Relaxed structures from a DFT study of these cases:
- an N vacancy with added 2 H near the interface of pseudomorphic Al0.25Ga0.75N on GaN(0001)
- an N vacancy near the interface of pseudomorphic Al0.25Ga0.75N on GaN(0001)

They can include metastable forms and reference structures, such as a clean host or a free molecule. Learned potentials proposed many of the starting structures, and made any amorphous part.

A periodic cell (Al20Ga140H2N159, charge +3), relaxed in r2SCAN:
321
Lattice="12.7344 0 0 0 11.0283 0 0 0 25.7721" pbc="T T T"
N 3.183 1.838 0.675
N 6.367 1.839 0.715
N 9.549 1.837 0.669
N 12.732 1.84 0.719
N 1.589 4.593 0.724
N 4.776 4.593 0.721
N 7.957 4.594 0.715
N 11.144 4.593 0.719
N 0 7.351 0.674
N 3.182 7.353 0.721
N 6.367 7.352 0.671
N 9.549 7.354 0.715
N 1.592 10.107 0.715
N 4.773 10.107 0.714
N 7.96 10.107 0.714
N 11.139 10.107 0.715
Ga 1.594 0.919 1.323
Ga 4.772 0.919 1.324
Ga 7.964 0.92 1.327
Ga 11.134 0.92 1.325
Ga 3.183 3.67 1.331
Ga 6.369 3.674 1.338
Ga 9.549 3.668 1.325
Ga 12.732 3.675 1.341
Ga 1.585 6.436 1.33
Ga 4.781 6.437 1.325
Ga 7.954 6.436 1.326
Ga 11.144 6.436 1.325
Ga 3.183 9.192 1.337
Ga 6.367 9.184 1.326
Ga 9.549 9.19 1.339
Ga 12.732 9.185 1.326
N 1.591 0.914 3.289
N 4.777 0.916 3.288
N 7.962 0.917 3.291
N 11.137 0.917 3.29
N -0.001 3.674 3.311
N 3.183 3.672 3.307
N 6.37 3.672 3.301
N 9.55 3.67 3.29
N 1.589 6.433 3.304
N 4.78 6.435 3.293
N 7.958 6.433 3.291
N 11.142 6.434 3.291
N 3.184 9.192 3.298
N 6.368 9.187 3.291
N 9.55 9.188 3.299
N 12.732 9.188 3.291
Ga 3.185 1.823 3.899
Ga 6.37 1.831 3.906
Ga 9.549 1.835 3.915
Ga 12.731 1.825 3.9
Ga 1.59 4.595 3.907
Ga 4.784 4.597 3.899
Ga 7.964 4.596 3.906
Ga 11.133 4.598 3.901
Ga 3.189 7.356 3.899
Ga 6.373 7.354 3.911
Ga 9.549 7.352 3.911
Ga 12.726 7.356 3.907
Ga 1.589 10.105 3.909
Ga 4.78 10.107 3.909
Ga 7.959 10.108 3.912
Ga 11.14 10.107 3.911
N 3.185 1.815 5.871
N 6.37 1.83 5.878
N 9.551 1.837 5.883
N 12.731 1.821 5.874
N 1.589 4.593 5.922
N 4.789 4.596 5.882
N 7.966 4.597 5.878
N 11.132 4.598 5.875
N 3.192 7.36 5.875
N 6.374 7.353 5.879
N 9.551 7.35 5.88
N 12.726 7.357 5.88
N 1.59 10.104 5.881
N 4.78 10.105 5.88
N 7.96 10.106 5.88
N 11.14 10.106 5.881
Ga 3.212 3.644 6.422
Ga 12.695 3.649 6.442
Ga 1.592 6.472 6.445
Ga 1.588 0.908 6.494
Ga 4.784 0.908 6.494
Ga 7.963 0.911 6.498
Ga 11.134 0.909 6.5
Ga 6.39 3.664 6.471
Ga 9.547 3.671 6.498
Ga 4.785 6.445 6.478
Ga 7.963 6.435 6.498
Ga 11.136 6.435 6.497
Ga 3.187 9.2 6.495
Ga 6.373 9.19 6.5
Ga 9.549 9.187 6.501
Ga 12.728 9.196 6.5
N 3.2 3.65 8.442
N 1.589 0.913 8.466
N 4.775 0.917 8.468
N 7.962 0.914 8.469
N 11.142 0.916 8.469
N 6.394 3.659 8.461
N 9.558 3.675 8.471
N 12.715 3.657 8.463
N 1.599 6.448 8.473
N 4.779 6.432 8.46
N 7.96 6.433 8.469
N 11.145 6.431 8.469
N -0.001 9.186 8.47
N 3.184 9.193 8.471
N 6.368 9.187 8.469
N 9.551 9.186 8.47
Ga 1.589 4.585 8.663
Ga 4.816 4.577 8.947
Ga 3.18 1.809 9.082
Ga 6.373 1.819 9.079
Ga 9.55 1.834 9.092
Ga 12.731 1.812 9.091
Ga 7.976 4.602 9.077
Ga 11.134 4.604 9.088
Ga 3.201 7.37 9.075
Ga 6.377 7.356 9.091
Ga 9.55 7.354 9.097
Ga 12.719 7.357 9.085
Ga 1.585 10.103 9.093
Ga 4.784 10.107 9.091
Ga 7.961 10.105 9.093
Ga 11.137 10.106 9.092
H 3.696 5.255 10.598
N 3.162 1.812 11.049
N 7.959 4.614 11.049
N 4.49 4.72 10.979
N 0.002 1.831 11.056
N 6.347 1.843 11.05
N 9.546 1.847 11.054
N 11.164 4.606 11.056
N 9.556 7.347 11.061
N 12.728 7.345 11.051
N 3.191 7.354 11.061
N 6.376 7.362 11.056
N 1.579 10.103 11.059
N 4.781 10.113 11.057
N 7.957 10.114 11.057
N 11.136 10.111 11.055
H 1.585 4.404 11.297
Ga 1.571 0.892 11.724
Ga 4.777 0.901 11.721
Ga 7.972 0.904 11.709
Ga 11.118 0.907 11.712
Ga 6.535 3.588 11.748
Ga 9.56 3.672 11.71
Ga 11.132 6.44 11.727
Ga 7.966 6.455 11.72
Ga 3.188 9.24 11.704
Ga 6.379 9.206 11.715
Ga 9.545 9.189 11.7
Ga 12.709 9.22 11.716
Ga 3.203 3.524 11.819
Ga 12.616 3.592 11.758
Ga 4.82 6.549 11.794
Ga 1.583 6.705 11.816
N 6.344 3.69 13.624
N 12.73 3.679 13.649
N 3.178 9.19 13.64
N 9.545 9.196 13.639
N 1.615 0.934 13.668
N 4.732 0.941 13.664
N 7.978 0.948 13.658
N 11.106 0.943 13.66
N 3.168 3.634 13.697
N 9.543 3.649 13.657
N 1.558 6.455 13.684
N 4.808 6.463 13.699
N 7.923 6.458 13.666
N 11.169 6.454 13.669
N 6.363 9.16 13.665
N 12.728 9.152 13.663
Al 3.172 1.81 14.318
Ga 6.357 1.828 14.31
Al 9.543 1.842 14.284
Ga 12.726 1.821 14.318
Ga 1.572 4.596 14.327
Ga 4.772 4.611 14.322
Ga 7.962 4.614 14.31
Ga 11.123 4.608 14.316
Ga 3.194 7.376 14.341
Al 6.382 7.37 14.309
Ga 9.545 7.365 14.306
Al 12.704 7.365 14.311
Ga 1.583 10.105 14.311
Ga 4.775 10.108 14.308
Ga 7.957 10.116 14.301
Ga 11.13 10.113 14.303
N 3.177 1.838 16.183
N 9.545 1.843 16.164
N 6.36 1.88 16.241
N 12.729 1.877 16.248
N 1.554 4.582 16.248
N 4.8 4.58 16.245
N 7.919 4.58 16.241
N 11.168 4.58 16.246
N 6.365 7.357 16.181
N 9.547 7.391 16.244
N 12.73 7.354 16.178
N 1.617 10.093 16.247
N 4.739 10.095 16.246
N 7.985 10.097 16.242
N 11.107 10.095 16.242
N 3.179 7.392 16.261
Ga 1.589 0.922 16.879
Ga 4.766 0.923 16.876
Ga 7.963 0.927 16.866
Ga 11.126 0.925 16.869
Ga 3.178 3.668 16.878
Al 6.363 3.678 16.866
Ga 9.544 3.668 16.869
Al 12.725 3.677 16.869
Ga 1.577 6.442 16.883
Ga 4.783 6.442 16.88
Ga 7.951 6.441 16.874
Ga 11.141 6.441 16.875
Al 3.179 9.199 16.872
Ga 6.365 9.19 16.873
Al 9.545 9.195 16.861
Ga 12.727 9.189 16.874
N 6.362 3.679 18.742
N 12.73 3.679 18.744
N 3.179 9.193 18.747
N 9.546 9.193 18.74
N 1.619 0.94 18.815
N 4.739 0.941 18.813
N 7.987 0.942 18.807
N 11.105 0.941 18.809
N 3.179 3.641 18.814
N 9.546 3.641 18.809
N 1.555 6.454 18.817
N 4.804 6.454 18.815
N 7.923 6.453 18.812
N 11.171 6.454 18.813
N 6.363 9.156 18.812
N 12.73 9.155 18.813
Al 3.179 1.839 19.428
Ga 6.364 1.848 19.43
Al 9.546 1.84 19.424
Ga 12.728 1.847 19.431
Ga 1.58 4.593 19.434
Ga 4.778 4.593 19.433
Ga 7.949 4.594 19.43
Ga 11.143 4.594 19.43
Ga 3.18 7.362 19.433
Al 6.365 7.355 19.427
Ga 9.547 7.363 19.429
Al 12.729 7.355 19.429
Ga 1.593 10.107 19.433
Ga 4.766 10.108 19.432
Ga 7.962 10.109 19.427
Ga 11.131 10.108 19.428
N 3.18 1.84 21.308
N 9.547 1.84 21.305
N 6.364 7.353 21.307
N 12.731 7.353 21.308
N 6.364 1.878 21.376
N 12.731 1.878 21.377
N 1.556 4.577 21.379
N 4.804 4.577 21.378
N 7.923 4.577 21.376
N 11.172 4.577 21.376
N 3.18 7.391 21.379
N 9.548 7.391 21.376
N 1.621 10.092 21.379
N 4.739 10.092 21.378
N 7.989 10.092 21.374
N 11.107 10.092 21.375
Ga 1.595 0.925 21.985
Ga 4.766 0.925 21.985
Ga 7.963 0.924 21.982
Ga 11.132 0.924 21.983
Ga 3.18 3.669 21.987
Al 6.364 3.677 21.985
Ga 9.547 3.669 21.984
Al 12.731 3.677 21.986
Ga 1.582 6.438 21.986
Ga 4.78 6.439 21.986
Ga 7.949 6.438 21.983
Ga 11.146 6.438 21.985
Al 3.18 9.191 21.986
Ga 6.365 9.184 21.983
Al 9.547 9.192 21.983
Ga 12.73 9.184 21.985
N 1.624 0.94 23.938
N 4.738 0.94 23.937
N 7.991 0.939 23.934
N 11.106 0.939 23.936
N 3.181 3.637 23.939
N 9.549 3.636 23.936
N 6.364 3.677 23.874
N 12.732 3.677 23.875
N 1.555 6.453 23.939
N 4.808 6.453 23.939
N 7.922 6.453 23.935
N 11.175 6.453 23.937
N 12.732 9.15 23.936
N 3.181 9.19 23.875
N 6.365 9.15 23.935
N 9.548 9.191 23.871
Al 3.182 1.839 24.544
Ga 6.366 1.842 24.532
Al 9.548 1.838 24.541
Ga 12.731 1.843 24.534
Ga 1.586 4.593 24.536
Ga 4.777 4.593 24.535
Ga 7.953 4.594 24.532
Ga 11.144 4.593 24.534
Ga 3.181 7.356 24.535
Al 6.366 7.353 24.542
Ga 9.548 7.357 24.532
Al 12.732 7.352 24.544
Ga 1.593 10.107 24.532
Ga 4.77 10.107 24.531
Ga 7.961 10.107 24.532
Ga 11.136 10.107 24.532

A periodic cell (Al20Ga140H2N159, charge +3), relaxed in r2SCAN:
321
Lattice="12.7344 0 0 0 11.0283 0 0 0 25.7721" pbc="T T T"
N 3.178 1.841 0.675
N 6.362 1.841 0.715
N 9.544 1.839 0.67
N 12.728 1.842 0.72
N 1.584 4.596 0.723
N 4.771 4.595 0.719
N 7.951 4.596 0.714
N 11.139 4.595 0.72
N 3.177 7.355 0.72
N 6.362 7.354 0.669
N 9.544 7.356 0.715
N 12.73 7.353 0.675
N 1.588 10.11 0.717
N 4.769 10.11 0.716
N 7.954 10.11 0.715
N 11.135 10.11 0.715
Ga 1.591 0.923 1.33
Ga 4.767 0.923 1.33
Ga 7.958 0.923 1.33
Ga 11.129 0.923 1.329
Ga 3.178 3.672 1.335
Ga 6.362 3.677 1.341
Ga 9.543 3.671 1.329
Ga 12.728 3.678 1.346
Ga 1.581 6.438 1.334
Ga 4.777 6.439 1.329
Ga 7.948 6.438 1.329
Ga 11.139 6.439 1.329
Ga 3.179 9.194 1.342
Ga 6.362 9.186 1.331
Ga 9.544 9.192 1.341
Ga 12.728 9.188 1.329
N 1.587 0.922 3.294
N 4.769 0.923 3.293
N 7.953 0.924 3.292
N 11.132 0.923 3.292
N 3.176 3.678 3.305
N 6.361 3.678 3.299
N 9.541 3.676 3.292
N 12.728 3.68 3.313
N 1.584 6.438 3.305
N 4.773 6.439 3.292
N 7.949 6.438 3.29
N 11.135 6.44 3.292
N 3.178 9.196 3.301
N 6.361 9.192 3.292
N 9.543 9.195 3.299
N 12.727 9.195 3.292
Ga 3.179 1.834 3.911
Ga 6.362 1.841 3.915
Ga 9.541 1.841 3.917
Ga 12.725 1.833 3.907
Ga 1.586 4.599 3.915
Ga 4.775 4.602 3.907
Ga 7.951 4.601 3.912
Ga 11.126 4.603 3.905
Ga 3.184 7.36 3.906
Ga 6.363 7.358 3.917
Ga 9.539 7.358 3.911
Ga 12.721 7.362 3.908
Ga 1.584 10.112 3.913
Ga 4.773 10.114 3.915
Ga 7.951 10.115 3.915
Ga 11.133 10.113 3.913
N 3.178 1.833 5.883
N 6.36 1.844 5.883
N 9.542 1.843 5.882
N 12.724 1.832 5.881
N 1.584 4.601 5.922
N 4.776 4.604 5.879
N 7.949 4.603 5.878
N 11.122 4.606 5.878
N 3.185 7.365 5.879
N 6.361 7.359 5.882
N 9.539 7.361 5.877
N 12.719 7.367 5.877
N 1.584 10.114 5.884
N 4.771 10.115 5.883
N 7.95 10.116 5.88
N 11.132 10.115 5.882
Ga 12.692 3.665 6.448
Ga 1.584 6.478 6.45
Ga 1.584 0.919 6.497
Ga 4.777 0.919 6.501
Ga 7.95 0.922 6.502
Ga 11.125 0.919 6.499
Ga 3.207 3.664 6.453
Ga 6.367 3.679 6.5
Ga 9.53 3.678 6.493
Ga 4.776 6.443 6.496
Ga 7.951 6.44 6.499
Ga 11.125 6.448 6.487
Ga 3.181 9.205 6.499
Ga 6.363 9.196 6.501
Ga 9.538 9.197 6.5
Ga 12.722 9.206 6.499
N 1.584 0.925 8.473
N 4.766 0.928 8.473
N 7.95 0.927 8.47
N 11.134 0.928 8.472
N 3.189 3.673 8.474
N 6.356 3.682 8.473
N 9.534 3.68 8.46
N 12.702 3.676 8.473
N 4.769 6.439 8.468
N 7.95 6.44 8.466
N 1.583 6.462 8.467
N 11.131 6.452 8.455
N 3.175 9.198 8.474
N 6.36 9.197 8.467
N 9.54 9.201 8.47
N 12.726 9.2 8.471
Ga 1.581 4.606 8.71
Ga 3.177 1.827 9.083
Ga 6.363 1.843 9.094
Ga 9.537 1.844 9.089
Ga 12.724 1.825 9.077
Ga 4.782 4.612 9.082
Ga 7.949 4.607 9.087
Ga 11.097 4.626 9.055
Ga 3.194 7.366 9.078
Ga 6.366 7.364 9.091
Ga 9.533 7.366 9.088
Ga 12.708 7.37 9.076
Ga 1.583 10.112 9.091
Ga 4.777 10.116 9.087
Ga 7.948 10.119 9.094
Ga 11.128 10.116 9.087
N 11.118 4.639 11.019
N 3.185 7.348 11.049
N 12.72 7.358 11.046
N 3.164 1.841 11.059
N 6.358 1.844 11.062
N 9.548 1.848 11.057
N 0.008 1.878 11.064
N 4.763 4.613 11.054
N 7.961 4.609 11.053
N 6.359 7.357 11.053
N 9.542 7.363 11.053
N 1.581 10.121 11.066
N 4.776 10.114 11.053
N 7.947 10.121 11.058
N 11.138 10.126 11.057
H 1.478 4.615 11.157
Ga 12.652 3.71 11.576
Ga 1.576 0.92 11.703
Ga 4.795 0.901 11.708
Ga 7.954 0.921 11.702
Ga 11.123 0.928 11.686
Ga 6.398 3.676 11.691
Ga 9.534 3.677 11.693
Ga 4.788 6.45 11.714
Ga 7.952 6.445 11.699
Ga 11.114 6.461 11.704
Ga 3.193 9.223 11.684
Ga 6.37 9.191 11.702
Ga 9.532 9.2 11.68
Ga 12.713 9.222 11.701
Ga 3.384 3.566 11.783
Ga 1.584 6.655 11.761
N 0.076 3.897 13.496
H 0.459 2.962 13.616
N 6.367 3.674 13.632
N 3.2 9.196 13.626
N 9.521 9.165 13.626
N 1.603 0.925 13.674
N 4.725 0.947 13.661
N 7.98 0.936 13.66
N 11.073 0.891 13.655
N 3.177 3.648 13.668
N 9.565 3.631 13.651
N 7.924 6.44 13.655
N 11.176 6.444 13.657
N 1.583 6.513 13.657
N 4.811 6.451 13.662
N 6.36 9.156 13.659
N 12.725 9.154 13.66
Al 3.177 1.826 14.311
Ga 6.363 1.838 14.294
Al 9.527 1.833 14.286
Ga 4.813 4.611 14.314
Ga 7.96 4.593 14.291
Ga 11.108 4.607 14.301
Ga 1.672 4.707 14.315
Ga 9.532 7.337 14.292
Ga 3.232 7.383 14.313
Al 6.377 7.356 14.279
Al 12.713 7.361 14.293
Ga 1.616 10.044 14.302
Ga 11.086 10.031 14.297
Ga 4.787 10.118 14.299
Ga 7.945 10.108 14.293
Ga 12.676 1.375 14.485
N 3.176 1.837 16.178
N 9.547 1.83 16.167
N 6.362 1.871 16.237
N 1.563 4.578 16.225
N 4.806 4.574 16.243
N 7.931 4.569 16.234
N 11.183 4.561 16.223
N 0 7.347 16.166
N 6.367 7.348 16.162
N 3.185 7.386 16.244
N 9.552 7.376 16.235
N 1.621 10.084 16.241
N 4.741 10.091 16.24
N 7.987 10.086 16.238
N 11.106 10.082 16.24
N 12.725 1.837 16.285
Ga 1.63 0.9 16.91
Ga 4.775 0.918 16.87
Ga 7.954 0.914 16.863
Ga 11.084 0.898 16.915
Al 0.002 3.673 16.851
Ga 3.19 3.667 16.875
Al 6.371 3.67 16.859
Ga 9.546 3.66 16.864
Ga 1.585 6.445 16.877
Ga 4.789 6.437 16.871
Ga 7.95 6.43 16.861
Ga 11.147 6.43 16.863
Al 3.189 9.187 16.867
Ga 6.366 9.177 16.863
Al 9.539 9.176 16.86
Ga 12.729 9.175 16.874
N 0.002 3.666 18.725
N 6.365 3.672 18.737
N 3.18 9.186 18.742
N 9.548 9.183 18.738
N 1.625 0.93 18.829
N 4.739 0.935 18.809
N 7.988 0.934 18.805
N 11.101 0.929 18.831
N 3.18 3.635 18.808
N 9.551 3.633 18.803
N 1.557 6.447 18.809
N 4.806 6.448 18.808
N 7.923 6.447 18.803
N 11.175 6.443 18.801
N 6.363 9.148 18.805
N 12.731 9.147 18.81
Al 3.187 1.836 19.434
Ga 6.365 1.842 19.428
Al 9.539 1.836 19.433
Ga 12.731 1.842 19.436
Ga 1.583 4.586 19.431
Ga 4.783 4.589 19.429
Ga 7.951 4.588 19.425
Ga 11.148 4.584 19.425
Al 6.366 7.349 19.422
Al 12.73 7.345 19.426
Ga 3.184 7.355 19.432
Ga 9.547 7.351 19.425
Ga 1.596 10.093 19.441
Ga 4.769 10.102 19.43
Ga 7.961 10.101 19.426
Ga 11.13 10.091 19.44
N 3.181 1.837 21.31
N 9.545 1.836 21.308
N 6.364 7.35 21.302
N 12.731 7.348 21.304
N 6.363 1.873 21.373
N 12.731 1.874 21.376
N 1.555 4.573 21.373
N 4.804 4.574 21.373
N 7.923 4.573 21.371
N 11.174 4.572 21.37
N 3.18 7.387 21.375
N 9.548 7.386 21.37
N 1.62 10.086 21.381
N 4.739 10.088 21.374
N 7.988 10.088 21.371
N 11.106 10.085 21.38
Ga 1.596 0.921 21.989
Ga 4.766 0.92 21.987
Ga 7.96 0.919 21.986
Ga 11.13 0.92 21.987
Ga 3.181 3.667 21.988
Al 6.364 3.674 21.984
Ga 9.547 3.667 21.985
Al 12.731 3.674 21.988
Ga 1.581 6.434 21.987
Ga 4.78 6.435 21.985
Ga 7.948 6.434 21.982
Ga 11.146 6.433 21.985
Al 3.181 9.187 21.988
Ga 6.364 9.18 21.983
Al 9.545 9.186 21.985
Ga 12.73 9.177 21.99
N 1.622 0.939 23.938
N 4.736 0.939 23.936
N 7.989 0.938 23.934
N 11.104 0.938 23.936
N 3.178 3.636 23.938
N 9.547 3.636 23.935
N 6.362 3.676 23.871
N 12.73 3.676 23.875
N 1.552 6.452 23.937
N 4.805 6.452 23.936
N 7.92 6.452 23.932
N 11.173 6.452 23.935
N 6.362 9.15 23.933
N 12.729 9.148 23.938
N 3.179 9.189 23.874
N 9.545 9.189 23.871
Al 3.179 1.838 24.547
Ga 6.363 1.842 24.535
Al 9.545 1.838 24.544
Ga 12.729 1.842 24.538
Ga 1.583 4.593 24.54
Ga 4.775 4.593 24.537
Ga 7.95 4.593 24.534
Ga 11.142 4.592 24.538
Ga 3.179 7.356 24.538
Al 6.363 7.352 24.543
Ga 9.545 7.356 24.534
Al 12.73 7.351 24.547
Ga 1.591 10.106 24.536
Ga 4.768 10.106 24.536
Ga 7.957 10.106 24.535
Ga 11.133 10.106 24.535

A periodic cell (Al20Ga140H2N159, net moment 1 μB), relaxed in r2SCAN:
321
Lattice="12.7344 0 0 0 11.0283 0 0 0 25.7721" pbc="T T T"
N 3.183 1.835 0.664
N 6.368 1.837 0.708
N 9.55 1.835 0.664
N 12.732 1.837 0.71
N 1.589 4.592 0.711
N 4.777 4.593 0.71
N 7.958 4.593 0.709
N 11.143 4.593 0.711
N -0.001 7.351 0.666
N 3.182 7.353 0.71
N 6.367 7.351 0.665
N 9.55 7.353 0.712
N 1.592 10.104 0.71
N 4.773 10.104 0.71
N 7.96 10.106 0.712
N 11.141 10.105 0.712
Ga 1.595 0.917 1.329
Ga 4.772 0.917 1.33
Ga 7.964 0.919 1.335
Ga 11.136 0.918 1.334
Ga 3.183 3.667 1.331
Ga 6.369 3.673 1.341
Ga 9.55 3.667 1.333
Ga 12.733 3.673 1.345
Ga 1.586 6.435 1.334
Ga 4.78 6.437 1.331
Ga 7.954 6.435 1.335
Ga 11.147 6.436 1.335
Ga -0.001 9.181 1.338
Ga 3.183 9.188 1.348
Ga 6.367 9.182 1.336
Ga 9.55 9.188 1.349
N 1.592 0.91 3.282
N 4.779 0.91 3.283
N 7.963 0.915 3.29
N 11.14 0.912 3.289
N -0.001 3.67 3.296
N 3.186 3.667 3.287
N 6.373 3.669 3.289
N 9.551 3.668 3.287
N 1.59 6.43 3.29
N 4.778 6.436 3.286
N 7.959 6.431 3.29
N 11.146 6.433 3.291
N 0.001 9.182 3.295
N 3.183 9.185 3.3
N 6.369 9.184 3.291
N 9.552 9.186 3.301
Ga 0.001 1.826 3.919
Ga 3.186 1.823 3.913
Ga 6.369 1.831 3.923
Ga 9.552 1.832 3.93
Ga 1.593 4.59 3.919
Ga 4.784 4.595 3.909
Ga 7.962 4.592 3.924
Ga 11.139 4.594 3.92
Ga 0.002 7.346 3.936
Ga 3.183 7.346 3.93
Ga 6.37 7.349 3.931
Ga 9.552 7.347 3.931
Ga 1.591 10.104 3.932
Ga 4.777 10.103 3.929
Ga 7.959 10.105 3.93
Ga 11.145 10.104 3.932
N 0.002 1.821 5.872
N 3.188 1.811 5.859
N 6.369 1.829 5.878
N 9.554 1.83 5.884
N 1.596 4.58 5.876
N 4.795 4.598 5.855
N 7.964 4.592 5.877
N 11.136 4.596 5.872
N 0.007 7.342 5.894
N 3.181 7.342 5.889
N 6.371 7.348 5.884
N 9.554 7.347 5.886
N 1.593 10.102 5.889
N 4.777 10.097 5.885
N 7.961 10.104 5.885
N 11.147 10.1 5.889
Ga 1.595 0.913 6.52
Ga 4.779 0.907 6.518
Ga 7.961 0.913 6.52
Ga 11.145 0.91 6.523
Ga 3.215 3.653 6.454
Ga 6.375 3.669 6.509
Ga 9.55 3.67 6.515
Ga 12.721 3.661 6.482
Ga 1.595 6.416 6.524
Ga 4.779 6.428 6.516
Ga 7.962 6.428 6.521
Ga 11.144 6.429 6.526
Ga 0.004 9.182 6.531
Ga 3.184 9.182 6.527
Ga 6.37 9.184 6.523
Ga 9.552 9.185 6.525
N 3.25 3.638 8.376
N 12.702 3.657 8.434
N 1.595 0.923 8.48
N 4.782 0.904 8.473
N 7.962 0.913 8.475
N 11.145 0.912 8.48
N 6.381 3.666 8.462
N 9.546 3.669 8.466
N 1.596 6.383 8.505
N 4.776 6.432 8.47
N 7.961 6.431 8.476
N 11.147 6.433 8.482
N 0.008 9.176 8.486
N 3.178 9.177 8.485
N 6.369 9.185 8.477
N 9.553 9.188 8.482
Ga 1.622 4.496 8.969
Ga 3.2 1.839 9.11
Ga 6.37 1.831 9.11
Ga 9.55 1.835 9.111
Ga 12.733 1.839 9.114
Ga 4.791 4.589 9.084
Ga 7.96 4.593 9.11
Ga 11.127 4.595 9.106
Ga 0.01 7.335 9.138
Ga 3.18 7.334 9.124
Ga 6.367 7.349 9.115
Ga 9.551 7.35 9.119
Ga 1.592 10.112 9.122
Ga 4.777 10.1 9.116
Ga 7.958 10.107 9.116
Ga 11.148 10.103 9.117
H 1.992 4.081 10.515
N 4.829 4.617 11.037
N 6.37 1.838 11.068
N 9.541 1.843 11.067
N 3.203 1.865 11.07
N 12.73 1.882 11.077
N 7.94 4.61 11.064
N 11.031 4.62 11.056
N 0.004 7.382 11.088
N 3.174 7.362 11.079
N 6.361 7.363 11.068
N 9.545 7.365 11.075
N 1.586 10.144 11.08
N 4.776 10.118 11.073
N 7.952 10.115 11.072
N 11.141 10.129 11.074
H 0.822 5.003 11.564
Ga 4.776 0.929 11.713
Ga 7.955 0.919 11.712
Ga 11.132 0.932 11.716
Ga 1.602 0.963 11.714
Ga 3.24 3.744 11.7
Ga 6.374 3.676 11.697
Ga 9.493 3.676 11.716
Ga 12.571 3.698 11.737
Ga 4.77 6.439 11.711
Ga 7.95 6.444 11.709
Ga 11.139 6.452 11.714
Ga 3.178 9.213 11.705
Ga 6.363 9.194 11.713
Ga 9.547 9.201 11.703
Ga 12.731 9.216 11.72
Ga 1.6 6.477 11.823
N 6.356 3.685 13.647
N 4.74 0.947 13.673
N 7.982 0.945 13.673
N 11.102 0.949 13.674
N 1.615 0.95 13.675
N 3.174 3.648 13.676
N 9.533 3.649 13.677
N 12.706 3.674 13.676
N 4.8 6.462 13.675
N 7.921 6.46 13.671
N 11.168 6.462 13.678
N 3.179 9.205 13.653
N 6.361 9.164 13.674
N 9.544 9.2 13.651
N 12.724 9.174 13.681
N 1.553 6.5 13.765
Al 3.177 1.846 14.277
Ga 6.36 1.848 14.291
Al 9.54 1.848 14.281
Ga 12.726 1.839 14.303
Ga 1.578 4.612 14.285
Ga 4.767 4.608 14.294
Ga 7.944 4.606 14.294
Ga 11.12 4.611 14.308
Ga 3.193 7.377 14.319
Al 6.362 7.362 14.277
Ga 9.541 7.362 14.29
Al 12.713 7.38 14.308
Ga 1.586 10.122 14.294
Ga 4.772 10.122 14.292
Ga 7.952 10.118 14.291
Ga 11.131 10.123 14.294
N 3.177 1.846 16.172
N 9.543 1.847 16.174
N 6.361 1.883 16.247
N 1.55 4.585 16.247
N 4.799 4.587 16.249
N 7.918 4.586 16.249
N 6.361 7.361 16.172
N 9.541 7.397 16.248
N 12.716 7.368 16.195
N 4.739 10.101 16.248
N 7.983 10.1 16.247
N 12.727 1.879 16.256
N 11.161 4.588 16.258
N 3.185 7.402 16.268
N 1.617 10.101 16.251
N 11.102 10.102 16.25
Ga 3.174 3.678 16.85
Al 6.358 3.684 16.849
Al 12.726 3.685 16.849
Ga 1.577 6.447 16.849
Al 9.542 9.199 16.849
Ga 1.593 0.931 16.856
Ga 4.763 0.932 16.852
Ga 7.957 0.93 16.852
Ga 11.127 0.931 16.857
Ga 9.539 3.676 16.856
Ga 4.779 6.445 16.86
Ga 7.945 6.446 16.853
Ga 11.135 6.447 16.863
Al 3.179 9.203 16.856
Ga 6.36 9.191 16.852
Ga 12.726 9.199 16.861
N 6.361 3.682 18.739
N 12.727 3.683 18.74
N 3.178 9.2 18.745
N 9.544 9.196 18.74
N 1.619 0.946 18.811
N 4.737 0.945 18.808
N 7.986 0.944 18.808
N 11.102 0.945 18.812
N 3.177 3.645 18.807
N 9.543 3.644 18.811
N 1.552 6.459 18.808
N 4.804 6.458 18.814
N 7.92 6.459 18.809
N 11.167 6.459 18.816
N 6.361 9.158 18.809
N 12.728 9.162 18.815
Al 3.178 1.845 19.412
Al 9.544 1.844 19.414
Ga 6.362 1.851 19.413
Ga 12.728 1.851 19.414
Ga 1.58 4.599 19.412
Ga 4.774 4.597 19.414
Ga 7.946 4.598 19.414
Ga 11.141 4.597 19.415
Ga 3.178 7.365 19.412
Al 6.362 7.359 19.414
Ga 9.543 7.366 19.416
Al 12.729 7.359 19.412
Ga 1.592 10.114 19.418
Ga 4.765 10.113 19.415
Ga 7.959 10.112 19.413
Ga 11.13 10.113 19.416
N 3.18 1.842 21.3
N 9.546 1.842 21.301
N 6.364 7.356 21.302
N 12.73 7.356 21.301
N 6.363 1.88 21.37
N 12.73 1.88 21.371
N 1.554 4.58 21.37
N 4.804 4.58 21.37
N 7.921 4.58 21.371
N 11.171 4.58 21.372
N 3.179 7.394 21.37
N 9.546 7.394 21.372
N 1.62 10.095 21.373
N 4.739 10.094 21.371
N 7.988 10.094 21.37
N 11.104 10.094 21.372
Ga 1.594 0.927 21.974
Ga 4.765 0.926 21.973
Ga 7.961 0.926 21.973
Ga 11.132 0.926 21.974
Ga 3.179 3.672 21.973
Al 6.363 3.679 21.974
Ga 9.546 3.672 21.974
Al 12.73 3.68 21.974
Ga 1.581 6.44 21.973
Ga 4.778 6.441 21.973
Ga 7.948 6.441 21.974
Ga 11.145 6.441 21.974
Al 3.18 9.194 21.974
Ga 6.363 9.187 21.974
Al 9.546 9.194 21.976
Ga 12.73 9.186 21.974
N 1.624 0.94 23.93
N 4.738 0.939 23.929
N 7.992 0.94 23.928
N 11.105 0.939 23.93
N 3.181 3.637 23.929
N 9.548 3.636 23.929
N 6.365 3.677 23.866
N 12.732 3.677 23.866
N 1.554 6.454 23.929
N 4.808 6.455 23.929
N 7.922 6.454 23.929
N 11.175 6.455 23.93
N 3.181 9.191 23.865
N 6.365 9.151 23.929
N 9.548 9.191 23.867
N 12.731 9.15 23.929
Al 3.182 1.838 24.539
Ga 6.365 1.843 24.529
Al 9.549 1.838 24.539
Ga 12.732 1.843 24.53
Ga 1.585 4.594 24.531
Ga 4.777 4.594 24.53
Ga 7.953 4.594 24.53
Ga 11.144 4.594 24.531
Ga 3.181 7.357 24.53
Al 6.365 7.353 24.539
Ga 9.549 7.358 24.532
Al 12.732 7.353 24.54
Ga 1.593 10.107 24.53
Ga 4.769 10.107 24.53
Ga 7.96 10.108 24.532
Ga 11.136 10.107 24.532
